We ran rev-vdW-DF2 on the reaction Nb(CH3)Cl2* → NbCl2* + CH3* on Si-terminated NbSi2(10-12) and found that its d_TS(Nb-C), breaking bond is 3.29 Å, its abs(ν_imag) at the TS, rigid slab is 144 cm^-1, its net atomic Bader charges summed over the adsorbate in the transition state is -0.45 e and its ZPE correction to the forward barrier is -0.03 eV.